DFT (r2SCAN) run on tetragonal Ca7ZrIrZn in P4/nmm, No. 129 finished: E_p,mid/E_p,max of the three principal plasma energies = 1, flat-surface solar absorptance = 35 %, T_vis (daylight, 10 nm thick film) = 59 %, plasmonic quality factor −ε_1/ε_2 at 633 nm = 1.18, spectral reflectance at 633 nm = 64 %, reflectance difference between polarizations at 633 nm = 2 points
r²SCAN+rVV10 run on rhombohedral Mg3CdS4 in R-3m, No. 166, temperature: 300 finished: phonon thermal conductivity κ_ph in the direction where it is highest, from the Boltzmann equation with r2SCAN at room temperature = 4.35 W/m·K, isotopically pure average lattice thermal conductivity at room temperature (r2SCAN, BTE) = 3.93 W/m·K, Γ_4ph/Γ_total of heat-carrying phonons at room temperature (r2SCAN, BTE) = 11.2 %, phonon mean free path at 50% cumulative lattice thermal conductivity at room temperature (BTE, r2SCAN) = 5.9 nm, r2SCAN-BTE κ_l ∥ a at room temperature = 4.35 W/m·K, BTE-calculated b-direction phonon thermal conductivity κ_ph at room temperature in r2SCAN = 4.35 W/m·K
Boltzmann transport at a constant relaxation time (r²SCAN's bands fitted to HSE06's, without spin-orbit coupling) run on monoclinic Te8Se in C2, No. 5, temperature: 300, bands: hse06, doping: 18 finished: S (CRTA, n_e = 10¹⁸ cm⁻³, T = 300 K) = -321 μV/K, conductivity effective mass m_c* at an electron concentration of 10¹⁸ cm⁻³ and 300 K = 0.17 mₑ, N_v*K* at room temperature and an electron density of 10¹⁸/cm³ = 1.8, (S²σ)_max for electron doping (CRTA, τ = 10 fs, T = 300 K) = 3.2 μW/(cm K²), doping-optimised n-type power factor along the most favourable axis at room temperature for a 10 fs scattering time = 4.8 μW/(cm K²), n-type power factor anisotropy at room temperature (best-axis peak over worst-axis value at the same doping) = 2.0
HSEsol run on orthorhombic AuSi2P3 in Cmc21, No. 36 finished: average volume per atom = 19 A^3/atom
r²SCAN+U run on FeAlO3 in R3c finished: net spin moment = 0.0 μ_B/atom [observed: FeAlO3 (orthorhombic, Pna21): saturation moment per atom 0.08 μB (powder, approximate, spontaneous magnetization per Fe)]
DFT (r2SCAN) run on rhombohedral Li2PtGe2 in R-3m, No. 166 finished: E_form = -0.5 eV atom⁻¹
hybrid DFT (HSE06) run on rhombohedral Sr2BC3O5N3 in R3, No. 146 finished: computed minimum direct band gap = 5.79 eV, computed electronic band gap E_g with SOC included = 5.79 eV, density = 3.29 g/cc, decomposition energy (negative if stable) = 13 meV/atom
r²SCAN+U run on trigonal Mg9Ni8O18 in P321, No. 150 (remark: the magnetic order is undecided) finished: maximum local magnetic moment = 1.68 μB, saturation magnetisation μ_0M_s = 0.00 T, ferromagnetic stabilization energy relative to the lowest competing magnetic order = -34 meV per magnetic atom